DFT results

formula; symmetry; functional; density of states N(E) averaged over approximately EF ± 0.2 eV [states/eV per atom]; average Fermi velocity [10⁵ m/s]
Al₂Ru; Fm3̄m; DFT (PBEsol); 0.412; 7.606